Calculations on interstitial O near the a-Al$_{2}$O$_{3}$/a-SiO$_{2}$ interface (2.6 Å into the amorphous Al2O3 from interface 1, bonded to 1 Al + 1 Si at charge +1, bonded to 1 Al + 1 Si at charge -2) with HISS (remark: one site in one model; a metastable level in HSE06; includes a wider rearrangement of the stack; the defect moves or rebonds away from this site; not converged with the cell's size; its depth differs with its charge; the same calculation in HSE06 missed its lab check) yield an ε(0/-1) − E$_{VBM}$, a-Al$_{2}$O$_{3}$ of 1.55 eV.